Computed values

crystal	system	method	remark	gain of s electrons in the atom's sphere (relative to the same atom without the defect)
amorphous InGaZnO4 of low density (5.53 g/cm³)	In atom (with a share of the trapped electrons; neighbours O at 2.11, 2.25, 2.34 and 2.50 Å; nearest metal In at 3.25 Å; 2.19 Å from the defect) at an O vacancy (charge 0; the missing O was bonded to 1 In, 1 Ga and 1 Zn; nearest metals Zn at 2.2 Å, In at 2.2 Å, Ga at 2.6 Å, Zn at 3.2 Å and Zn at 3.3 Å)	r2SCAN meta-GGA	a learned potential made the glass; it may ionize in a larger cell	0.21